DFT results

The (110) surface of Rb2PdF3Br (space group Amm2) (3.6 Å film) was studied in HISS (remark: doubtful: the cells may differ in a second way, such as a distortion that only some of them made, so their differences needn't come from the stated change), where its calculated E_g equals 5.04 eV.
A (010)-oriented film of ordered Mg0.5Hg0.5S (≈9-Å-thick layer with the outermost Hg substituted by Pb, indices in the ordered crystal's lattice basis) was studied in HSE06, where its calculated E_g equals 2.30 eV.
Within OFR2, a lithium-on-zinc substitution in lanthanum zinc silicide LaZnSi (space group P-6m2, No. 187) (substituted fraction x = 1/8) is found to have a density of states N(E) averaged over approximately E_F ± 0.4 eV of 0.627 states/eV per atom.
Within LDA, the (110) surface of hafnium molybdenum silicide HfMoSi4 (space group P4/mmm, No. 123) (6.8-Å-thick slab) is found to have a vacuum work function of 4.55 eV.
the manganese phosphide Mn7P4 (space group P-6m2, No. 187) was studied in PET-OMat-S (machine-learned potential), where its bulk modulus B equals 156 GPa.
Within PET-OMat-S (machine-learned potential), intermetallic Fe8Pt6CoPd (space group P-1, No. 2) is found to have a Voigt–Reuss–Hill shear modulus of 73.21 GPa, a VRH Young's modulus of 192.9 GPa, a highest zone-center phonon frequency of the computed cell of 239.9 1/cm, a ΔH_mix relative to Fe4Pt3Co (C2/m) and Fe4Pt3Pd (C2/m) of 0.547 meV per atom, a Voigt-Reuss-Hill Poisson ratio ν_VRH of 0.318 and a longitudinal sound speed in the polycrystalline material of 4.497 km/s.
Within r2SCAN, ZrTaW4 (space group P63mc) is found to have a density of states N(E) averaged over approximately E_F ± 0.4 eV of 0.547 states/eV per atom and a ΔH_mix relative to TaW2 (P63/mmc) and ZrW2 (P63/mmc) of -7.948 meV per atom.
Within BLYP, a phosphorus-on-sulfur substitution in ordered MgS0.25Te0.75 (space group Pmm2, No. 25) (substituted fraction x = 1/4) is found to have a net spin magnetisation per cell of 0.995 μ_B and a largest local spin magnetic moment μ_spin of 0.276 μ_B.